Sr₁₀O(PO₄)₆ (space group P3, no. 143) by r2SCAN meta-GGA -> average electron effective mass 1.00 m_0
AgBiGe₂Se₆ (space group C2/c, no. 15) by r2SCAN+rVV10 -> average electron effective mass 0.36 m_0
Li₅ReO₅ (space group C2/m, no. 12) by r2SCAN meta-GGA -> average electron effective mass 1.50 m_0
LiRuF₄ (space group P2₁/c, no. 14) by r2SCAN meta-GGA -> average electron effective mass 20.00 m_0
K₃NdHo₂Te₆ (space group C2/m, no. 12) by r2SCAN+rVV10 -> average electron effective mass 0.48 m_0
Cs₂NdSmSe₄ (space group P2/m, no. 10) by r2SCAN+rVV10 -> average electron effective mass 0.49 m_0
Ba₄Au₂AsP (space group P2/m, no. 10) by r2SCAN+rVV10 -> average electron effective mass 0.36 m_0
NaCuF₄ (space group Cmc2₁, no. 36) by r2SCAN meta-GGA -> average electron effective mass 3.50 m_0
claudetite I (diarsenic trioxide) by r2SCAN+rVV10 -> average electron effective mass 1.40 m_0
Rb2AsHCl6 (space group Cm) by r2SCAN+rVV10 -> average electron effective mass 1.00 m_0
Tl₂Cu₂AuBr₆ (space group P-1, no. 2) by r2SCAN+rVV10 -> average electron effective mass 3.00 m_0
K₂AlCl₄F (space group P4/mmm, no. 123) by r2SCAN+rVV10 -> average electron effective mass 0.51 m_0
ordered ZnSe₀.₂S₀.₈ (space group P3m1, no. 156) by r2SCAN meta-GGA -> average electron effective mass 0.20 m_0
Cs₂AgCrBr₆ (space group Fm-3m, no. 225) by r2SCAN+U+rVV10 -> average electron effective mass 0.74 m_0
Rb₂SrMnF₆ (space group Fm-3m, no. 225) by r2SCAN+U -> average electron effective mass 0.50 m_0
CsRhMo₂O₈ (space group P-3m1, no. 164) by r2SCAN meta-GGA -> average electron effective mass 3.00 m_0